Computed values

| Formula | Method | Remark | Forward barrier E_a,fwd, referenced to the adsorbed reactant [eV] |
|---|---|---|---|
| cyclo[C(CH2CH3)(O)CHCHCHCHCH]* → cyclo[C(CH2CH3)(O)CCHCHCHCH]* + H* on Mo(321) | optB88-vdW//rev-vdW-DF2 | the same calculation in rev-vdW-DF2 missed its lab check | 0.92 |